{"compound": "one N atom on defective freestanding ML 1H-WS2 (single S vacancy in the top plane)", "system": "at the transition state for passing through", "method": "r2SCAN+rVV10", "remark": "a lower path may be missing", "calculated gap between the filled and empty levels at Γ (in a periodic sheet of 80 atoms) [eV]": 0.65}
{"compound": "one C atom on free-standing monolayer 1H-WSe2 with a double Se vacancy spanning both faces at minimum separation", "system": "where it lands", "method": "r2SCAN+rVV10", "calculated gap between the filled and empty levels at Γ (in a periodic sheet of 79 atoms) [eV]": 1.22}